DFT results

the reaction MoCl4* → MoCl3* + Cl* on Mo(110) precovered with 10.7 H per nm², 1.12 nm² cell | RPBE//rev-vdW-DF2 (remark: it may split as it lands) | activation energy from the adsorbed reactant: 0.24 eV
N$_2$H$_4$(a) → NH$_2$NH(a) + H(a) on the Ru(0001) surface with a preadsorbed oxygen density of 11.8 atoms/nm², 1.02 nm² surface supercell | RPBE//rev-vdW-DF2 | activation energy from the adsorbed reactant: 1.59 eV | E$_a$ of the reverse step, with the products adsorbed apart as the reference: 1.14 eV | transition-state destabilization relative to the clean surface, both energies referenced to the gas (positive = less stable): 0.86 eV